Calculated properties

When an N dangling bond (backed by two Si) near the interface of Si3N4 on the polar faces of Al0.25Ga0.75N (2.4 Å into the amorphous Si3N4 from interface 2, the N face, (000-1), of Al0.25Ga0.75N against Si3N4, total charge 0, reaction: N• + H2 → N-H + H) is calculated with r2SCAN meta-GGA (remark: one path at one site in one model; an end point may not be fully relaxed; the end differs between HSE06 and r2SCAN; not checked against measurements), the energy change from the isolated neutral dangling bond and gaseous H₂ to the final state is 0.43 eV.
We ran DFT (PBEsol) on TiO₂:P,N (rutile, 1 P_Ti + 1 N_O in 8 f.u.) (lowest arrangement found, stress-free, space group P1, the ideal rutile cell's axes a ≤ b, single domain at 0 K and fixed strain) (remark: the same calculation in r2SCAN+rVV10 missed its lab check; the cell is polar, so this may be a frozen ferroelectric's response; undoped rutile TiO2 comes out much too soft) and found that its smallest principal static dielectric constant εs,min is 55.4, its middle eigenvalue of the static dielectric tensor is 72.0 and its ε_static (largest eigenvalue) is 97.2.